Simulation summary

AlCl3F(ads) on RhAl(110) with Al/Rh termination by rev-vdW-DF2 (remark: some starts fell apart, so it may be short-lived) -> shortest bond from adsorbate Cl to surface Rh 2.60 Å, shortest bond from adsorbate F to surface Al 1.95 Å, longest Al-Cl bond length within the adsorbate 2.18 Å, Al-F bond length within the adsorbate 1.75 Å
O-deficient monoclinic HfO2 (P21/c) with 1.56% of O sites vacant and uncompensated, epitaxially constrained to the polar phase's +2% biaxially strained (001) plane, in its own most stable orientation, Hf32O63 cell by r2SCAN+rVV10 (remark: not checked against measurements) -> shortest edge of the pseudocubic cell 5.113 Å, middle edge of the pseudocubic cell 5.117 Å, longest edge of the pseudocubic cell 5.334 Å
OH-terminated a-HfO2 (6.7 OH/nm² before exposure) after taking up 6.7 HCl/nm², 1.20 nm² surface cell by r2SCAN+rVV10 (remark: a rebuilt layer, which a real surface needn't reach; from a provisional projection; one patch of a glass that a learned potential made) -> mean ICOHP of the intact back bonds to O before the modification (surface Hf bonded to 1 Cl of the added atoms) -4.79 eV, mean ICOHP of the intact back bonds to O after the modification (surface Hf bonded to 1 Cl of the added atoms) -4.68 eV
isolated neutral Be–Ru atom pair, b = 0 trajectory on the lowest electronic state found, as a function of relative translational energy by scalar-relativistic r2SCAN (remark: not checked against measurements) -> distance of closest approach (at 1000 eV) 0.3546 Å, distance of closest approach (at 3000 eV) 0.2156 Å
gas-phase formation of MoH(O)F3 and AlH2F from MoOF4 and AlH3 via ligand exchange by transition-state theory with Eckart tunneling on ωB97M-V//ωB97X-D3(BJ) (remark: not checked against measurements; in ωB97M-V at 300 °C it's limited by collisions, so only an upper bound; overstated, as the saddle lies below the reactants; the pair may be trapped as a complex) -> log10 of the reaction probability per collision (100 °C, high-pressure limit) 0.0, log10 of the reaction probability per collision (200 °C, high-pressure limit) 0.0, log10 of the reaction probability per collision (300 °C, high-pressure limit) 0.0, log10 of the reaction probability per collision (400 °C, high-pressure limit) 0.0
bare W(110) surface, surface W atom (bonded to 10 W, and to Si of the adsorbate; 0.1 Å above the adsorbate-free surface's top heavy atom; one of 3 alike) beside reacted Si(nPr)Cl3 (split into C3H7Si (on W) and 3 × Cl (on W)), adsorption density 0.88 nm⁻² by r2SCAN+rVV10 (remark: other products may be lower) -> shortest bond length W-W 2.70 Å, longest bond length W-W 3.19 Å, bond length W-Si (to the adsorbate) 2.84 Å
methylated amorphous SiO2 with 2.8 Si-CH3/nm² and 1.4 OH/nm² (model of SiOCH), reaction O-H* + AlMe3 → O-AlMe2* + CH4 (AlMe3 = trimethylaluminium), cell footprint 1.45 nm², gas pressure set to 10 Pa by transition-state theory on optB88-vdW//r2SCAN+rVV10 (remark: not checked against measurements; one patch of a glass that a learned potential made; the slab may have a lower form) -> Arrhenius activation energy of desorption of the gaseous product (250 °C) 0.06 eV, log10 of the rate constant of desorption of the gaseous product in s⁻¹ (250 °C) 12.8
a free-standing (100) film of 6 cation layers cut from antipolar orthorhombic (Pbca) ZrO2, indexed on a 10.1 × 5.3 × 5.1 Å cell, at +3% biaxial strain, bare by PBEsol on r2SCAN+rVV10 geometries (remark: not checked against measurements) -> energy of the equally strained crystal that it was cut from relative to the bulk monoclinic (P21/c) phase without strain 123.4 meV per cation
CH3O adsorbed on Si-terminated HfSi(210) (axes b < c < a) by rev-vdW-DF2 (remark: this method missed its lab check) -> formation energy (against CH4(g), H2O(g) and H2(g)) -0.37 eV
dissociative attachment process e + SnHCl3 → Cl + SnHCl2⁻ in the gas phase by B2GP-PLYP-D3(BJ)//ωB97X-D3(BJ) (remark: not checked against measurements) -> thermochemical threshold energy at 0 K 0.42 eV
zinc-blende silicon carbide, Ca(Si) defect, q = -1, 1 unpaired spin, defect density 1e20 cm⁻³, without phonon-carrier scattering by HSE06 (partly with r2SCAN force constants) + T-matrix and Boltzmann transport (remark: the same calculation in r2SCAN missed its lab check on dopants that give free carriers; the defect's scattering is probably a little low; leaves out scattering by the defect's spin or reorientation; may not be converged in the phonon mesh; from a small supercell, whose images affect the defect strongly) -> lattice thermal conductivity at 300 K (free paths limited by boundaries to 20 nm) 30.2 W/(m K), lattice thermal conductivity at 300 K (free paths limited by boundaries to 100 nm) 64.8 W/(m K), lattice thermal conductivity at 300 K (free paths limited by boundaries to 1000 nm) 105 W/(m K)
NbBr5 + N2H4 → Nb(NH2NH)Br4 + HBr (gas-phase protonolysis) by PBE0-D3(BJ)//ωB97X-D3(BJ) (remark: the same calculation in ωB97M-V missed its lab check on transition metals' reaction enthalpies) -> reaction enthalpy at 298 K -38.6 kJ/mol
the gas-phase reaction MoPhCl5 → MoCl5 + Ph by a collision-limit estimate on PBE0-D3(BJ) (remark: not checked against measurements; at the collision or kT/h limit) -> log10 of an upper bound on the high-pressure rate constant in s⁻¹ (400 °C) 13.1
a-InGaZnO (In:Ga:Zn = 1:3:2), O atom (bonded to 1 In, 1 Ga and 1 Zn; 2.56 Å from the defect) at an O vacancy holding one H (charge +1; as H on metal; the missing O was bonded to 1 Ga and 3 Zn; nearest metals Ga at 1.7 Å, Zn at 2.1 Å, Zn at 2.1 Å, Zn at 2.3 Å and Ga at 3.0 Å) by r²SCAN (remark: not checked against measurements; a learned potential made the glass; without the cell's charged background, about 0.2 eV higher per unit of positive charge; with the core hole its sign may differ) -> initial-state O 1s binding-energy shift (relative to its element's mean in the defect-free film) -0.28 eV, initial-state O 1s binding-energy shift (relative to the same atom without the defect) 0.36 eV
Si(111), with one H on each top Si atom, etch step (*Si)GeF3 + HF(g) + H2O(g) → *SiH + GeF4(g) + H2O(g) (HF breaking the last Ge-Si back bond, with H2O as the proton's relay), 1.15 nm² cell by transition-state theory on r2SCAN+rVV10 (remark: this method missed its lab check on barriers) -> log10 of the rate constant of crossing the barrier in s⁻¹ (from the adsorbed state, 25 °C) -17.4, log10 of the rate constant of crossing the barrier in s⁻¹ (from the adsorbed state, 250 °C) -5.2, log10 of the rate constant of crossing the barrier in s⁻¹ (from the adsorbed state, 600 °C) 1.3
Si0.5Ge0.5(100)(2×1) at 1 ML Cl coverage (one Cl on each dimer atom), SiHCl3 adsorbed, cell footprint 1.22 nm², gas pressure set to 10 Pa by transition-state theory on HSE06-D3(BJ)//r2SCAN+rVV10 (remark: not checked against measurements; one random arrangement of the alloy) -> log10 of the equilibrium fractional coverage by the intact molecule, ignoring reactions (250 °C) -9.2
layered hexagonal (held flat) AlN with Be on 12.5% of the cation sites and compensating vacancies on 4.17% of the N sites, stress-free, one quasi-random Al42Be6N46 cell by HSE06 on r2SCAN+rVV10 geometries (remark: not checked against measurements) -> energy relative to the wurtzite phase 206.2 meV per formula unit
a-InGaZnO (In:Ga:Zn = 4:1:1), In atom (bonded to 5 O; 2.81 Å from the defect) at an O vacancy holding one H (charge +1; as H on metal; the missing O was bonded to 2 In, 1 Ga and 1 Zn; nearest metals Ga at 2.0 Å, Zn at 2.2 Å, In at 2.4 Å, In at 2.6 Å and In at 2.8 Å) by HSE06 on r2SCAN geometries (remark: such values missed their lab check, which had only other elements; a learned potential made the glass) -> quadrupole coupling C_Q of ¹¹⁵In 348 MHz
vapor-phase conversion of Al(CH3)2Cl and OH into Al(CH2)(CH3)Cl and H2O by an abstraction mechanism by transition-state theory with Eckart tunneling on PBE0-D3(BJ)//ωB97X-D3(BJ) (remark: in ωB97M-V at 300 °C it's limited by collisions, so only an upper bound; overstated, as the saddle lies below the reactants; the pair may be trapped as a complex) -> log10 of the rate constant in cm³ molecule⁻¹ s⁻¹ (100 °C, high-pressure limit) -9.2, log10 of the rate constant in cm³ molecule⁻¹ s⁻¹ (200 °C, high-pressure limit) -9.2, log10 of the rate constant in cm³ molecule⁻¹ s⁻¹ (300 °C, high-pressure limit) -9.1, log10 of the rate constant in cm³ molecule⁻¹ s⁻¹ (400 °C, high-pressure limit) -9.1
single Al adatom on Al(111) with a 3:1 Al:Ta mixed surface layer by r2SCAN+rVV10 (remark: this method missed its lab check on metal adatoms; the added element's arrangement is assumed) -> adsorption energy from the free atom (negative if bound) -2.761 eV
Al0.75Sc0.25N (wurtzite), Y content 8.33% of cation sites, uniform switching path through layered-hexagonal, (0001) film, ε_biax = -2%, one quasirandom Al32Sc12Y4N48 cell by r2SCAN+rVV10 -> volume per cation site (at the transition state) 21.04 Å³, c/a ratio (at the transition state) 1.458, calculated band gap (at the transition state) 2.0 eV
V_O defect in the interface region of a-HfO2 on a-InGaZnO4, 5.1 Å from interface 1 in a-InGaZnO4, coordinated by 2 Ga, 1 In and 1 Zn by r²SCAN (remark: one site in one model; one charge is only metastable; the defect moves or rebonds away from this site; not converged with the cell's size; a lower structure may be missing; the same calculation in HSE06 missed its lab check) -> transition level above valence band of amorphous InGaZnO4 (+2/+1) 3.44 eV
amorphous InGaZnO4 of low density (4.75 g/cm³), O atom (bonded to 2 Ga and 1 Zn; 3.58 Å from the defect) at an O vacancy holding two H (charge 0; as two H on metals; the missing O was bonded to 2 In, 1 Ga and 1 Zn; nearest metals In at 2.0 Å, Ga at 2.3 Å, In at 2.5 Å, Zn at 2.5 Å and Zn at 3.4 Å) by r²SCAN (remark: not checked against measurements; a learned potential made the glass; with the core hole its sign may differ) -> initial-state O 1s binding-energy shift (relative to its element's mean in the defect-free film) 0.07 eV, initial-state O 1s binding-energy shift (relative to the same atom without the defect) 0.10 eV
gaseous Co(C2Me2)(CO)(NO), name: (2-butyne)(carbonyl)(nitrosyl)cobalt by ωB97X-D3(BJ) -> Hirshfeld charge on the Co atom 0.07 e, Hirshfeld charge on the 2-butyne ligand 0.04 e, Hirshfeld charge on the carbonyl ligand 0.02 e, Hirshfeld charge on the nitrosyl ligand -0.13 e
AlHBr2 on the Al-terminated (110) surface of Al3Ti by RPBE//rev-vdW-DF2 (remark: the same calculation in rev-vdW-DF2 missed its lab check) -> adsorption energy (negative if bound) -1.39 eV, formation energy (against Al(s), HBr(g) and H2(g)) -3.02 eV
first intermediate in the aqueous cleavage of the Si-Si bond of SiH-Si under the dimer of a nine-atom cage cut from Si(100) and capped with H (a cluster model of silicon) by OH⁻, 3 further explicit waters, etchant at 1 mol/L, associative path; at this point: adduct by B3LYP-D4/C-PCM -> Si-Si distance (bond to the leaving group) 2.354 Å, Si-O distance (new bond) 1.864 Å, angle between the new bond and the bond to the leaving group 92 degrees
Si–O bond cleavage in Si(OH)F2-OSiH3 (a cluster model of SiO2) by NH3 in aqueous solution, explicit solvation by 3 further H2O, 1 mol dm⁻³ etchant, by an associative mechanism by DLPNO-CCSD(T)/CBS//B3LYP-D4 plus ωB97M-V/SMD solvation (remark: this method missed its lab check) -> Gibbs energy barrier at 25 °C (largest rise from the reactants or any minimum reached first, even off the path) 87.3 kJ/mol, log10 of the Eyring rate per bond in s⁻¹ (25 °C, 1 mol/L of etchant) -2.5
a-InGaZnO (In:Ga:Zn = 2:1:1), H atom (of a hydroxyl; nearest O at 0.985 and 1.67 Å; its O has Ga at 1.94 Å (which has 5 O), In at 2.20 Å (6 O)) at interstitial H (charge -1; as a hydroxyl; nearest metals Ga at 2.5 Å, Ga at 2.6 Å, In at 2.7 Å, In at 2.7 Å and In at 2.8 Å) by r²SCAN (remark: such values missed their lab check, which had only other elements; a learned potential made the glass; metals trap two of the electrons, and in HSE06 such forms are almost never as stable as charge +1; includes a lasting rearrangement of the glass) -> quadrupole coupling C_Q of ²H 0.220 MHz, field-gradient asymmetry η 0.04
the aqueous cleavage of the Ge-Cl bond of Ge(OH)3-Cl by H3PO4, 3 further explicit waters, etchant at 1 mol/L, associative path by r2SCAN-D4/SMD//B3LYP-D4 (remark: this method missed its lab check; the change with temperature is unreliable) -> log10 of the Eyring rate per bond in s⁻¹ (80 °C, 1 mol/L of etchant) 8.1, log10 of the Eyring rate per bond in s⁻¹ (160 °C, 1 mol/L of etchant) 7.0
amorphous In-Ga-Zn oxide (In:Ga:Zn = 1:2:1), O vacancy (charge +1; the missing O was bonded to 1 In, 1 Ga and 1 Zn; nearest metals Ga at 1.9 Å, In at 2.1 Å, Zn at 2.1 Å, Zn at 3.4 Å and Ga at 3.5 Å) by LAK on r2SCAN geometries (remark: not checked against measurements; a learned potential made the glass; this form is never the stable one in HSE06) -> standard deviation of the whole ESR pattern from In, Ga and H hyperfine splittings 121.6 mT, standard deviation of the whole ESR pattern from In, Ga and H hyperfine splittings (without the nucleus that adds most) 36.1 mT, participation ratio of the spin (as a share of a cell of about 170 atoms) 0.056
adsorbate-free C54-TiSi2(001) with respect to amorphous SiO2 with 4.1 surface OH groups/nm², initial uptake of tricarbonyl(trimethylenemethane)ruthenium after the inhibitor butylphosphonic acid (100 Pa; a layer with a one-molecule gap in each cell wherever it stays), 10 Pa precursor partial pressure by transition-state theory on r2SCAN+rVV10 (no better than guessing on published processes) (remark: this method missed its lab check on sticking probabilities; first steps on ideal surfaces, not a film's selectivity; one patch of a glass that a learned potential made; the reference surface relaxed to a lower form; the slab has a lower form; this approach missed its lab check on selectivity; uptake on SiO2 may be too high; uptake on TiSi2(001) is rough) -> log10 of the uptake rate on TiSi2(001) over that on SiO2 (350 °C) -1.4
amorphous SiO_x network with stoichiometry x = 1.5 (represented by Si44O66), reaction Si-O + HF → Si-F + H-O of one molecule with one Si-O bond, one selected typical bond of 1.63 Å, first shell of 3 O and 1 Si around the attacked Si and 2 Si around the departing O, whose bond angle is 146° by rev-vdW-DF2 on r2SCAN+rVV10 geometries (remark: not checked against measurements; the glass is a bond-switching model) -> energy of the molecule beside the bond before it reacts (relative to the free gas and the empty glass) -0.35 eV